DFT results

At the DFT-r2SCAN level, YIrZn (No. 62) shows an absorption of a small sphere in water (400 to 700 nm) of 12 μm²/μm³ and an absorption of a small sphere in water (700 to 1350 nm) of 4.5 μm²/μm³.